Simulation summary

Compound  Case  Method  Greatest force pulling the AlBr back [eV/Å]  Rise of the AlBr at the greatest force [Å]  Angle of its flight from the normal (as the AlBr comes clear) [degrees]  Kinetic energy of its lateral motion (as the AlBr comes clear) [eV]  Kinetic energy of its rotation and vibration (as the AlBr comes clear) [eV]  Kinetic energy of the slab (as the AlBr comes clear) [eV]
(111)-oriented aluminum with 1.2 × 10¹⁴ bromine atoms/cm² added to its bare surface  recoil ejection of AlBr from the surface, kick along the outward normal to the group AlBr as a whole, which has 6 Al-Al bonds to the surface and whose Al lies 2.37 Å below the highest atom, 0.83 nm² cell at 0 K, one trajectory after a recoil of 2.963 eV  r²SCAN molecular dynamics  1.50  1.65  1  0.00  0.02  0.14